Simulation summary

crystal  symmetry  case  functional  result
MoNi7  Fm-3m  neutral Mo-on-Ni antisite (next to 12 Ni), 32-atom cell  GGA-PBEsol  electronic DOS in a window of about ±0.4 eV centered on the Fermi energy 1.274 states/eV per atom; spin polarisation of the electronic states near the Fermi level -7.22 %; max. atomic spin moment m$_{s}$ 0.357 μ_B
NbTa3C2  C2/m  -  rev-vdW-DF2  electronic DOS in a window of about ±0.4 eV centered on the Fermi energy 0.321 states/eV per atom
Mo$_{3}$W$_{8}$Ta  C2/m, monoclinic  neutral tantalum-on-molybdenum antisite defect (next to 2 Mo and 6 W), 36-atom cell  GAM  electronic DOS in a window of about ±0.4 eV centered on the Fermi energy 0.408 states/eV per atom
B2 PdAl  Pm-3m  Bi substituting for Pd, 1 in 16  r²SCAN+rVV10  electronic DOS in a window of about ±0.4 eV centered on the Fermi energy 0.274 states/eV per atom
ZrLaTe$_{3}$  C2/m, monoclinic  titanium atom occupying a zirconium lattice site, 1 in 6  r²SCAN+D3(BJ)-ATM  electronic DOS in a window of about ±0.4 eV centered on the Fermi energy 0.357 states/eV per atom; spin polarisation of the electronic states near the Fermi level 12.32 %; net spin magnetisation per cell 0.744 μ_B; max. atomic spin moment m$_{s}$ 1.281 μ_B
GaAu$_{4}$La$_{2}$Si$_{3}$  C222, orthorhombic  -  r²SCAN  electronic DOS in a window of about ±0.4 eV centered on the Fermi energy 0.344 states/eV per atom
AlTi$_{2}$C  R$\bar{3}$m, rhombohedral  neutral nitrogen interstitial, 28-atom cell  r²SCAN  electronic DOS in a window of about ±0.4 eV centered on the Fermi energy 0.426 states/eV per atom
Zr3Co4Ge2Si2  Immm  neutral Zr vacancy (12-fold site), 33-atom cell  GGA-PBEsol  electronic DOS in a window of about ±0.4 eV centered on the Fermi energy 0.790 states/eV per atom
Al$_{5}$InN$_{4}$P$_{2}$  Cm, monoclinic  -  BEEF-vdW  electronic DOS in a window of about ±0.4 eV centered on the Fermi energy 0.043 states/eV per atom
Mo$_{4}$P$_{3}$As$_{5}$  Cm, monoclinic  -  r²SCAN  electronic DOS in a window of about ±0.4 eV centered on the Fermi energy 0.317 states/eV per atom
C11b molybdenum digermanide  -  manganese atom occupying a germanium lattice site, 5.56% Mn  OFR2  electronic DOS in a window of about ±0.4 eV centered on the Fermi energy 0.305 states/eV per atom; spin polarisation of the electronic states near the Fermi level 23.78 %; net spin magnetisation per cell 3.601 μ_B; max. atomic spin moment m$_{s}$ 3.542 μ_B
Ti$_{4}$SrO$_{8}$  R$\bar{3}$m, rhombohedral  yttrium atom occupying a strontium lattice site, 1 in 4  r²SCAN+SOC  electronic DOS in a window of about ±0.4 eV centered on the Fermi energy 0.534 states/eV per atom